Simulation summary

* a single Co adatom on bare InP(110): r2SCAN+rVV10 (remark: the adatom is only metastable, as it can enter the surface; the adatom is metastable, as it's lower once it enters or rearranges the surface; it lies within the top layers, so is no ordinary adatom) shortest adatom–P bond length at the global-minimum site 2.27 Å, vertical adatom height in the most favourable adsorption site, referenced to the clean surface's outermost atom -0.52 Å, Bader charge in the ground-state adsorption site 0.25 e, adatom local spin magnetic moment, magnitude, by Hirshfeld analysis at the energetically most favorable site 1.47 μ_B